Calculated properties

## TaMo7 intermetallic in P4/mmm, neutral Ta vacancy, 32-atom cell
GGA-PBEsol results
DOS near E_F (about ±0.4 eV): 0.616 states/eV per atom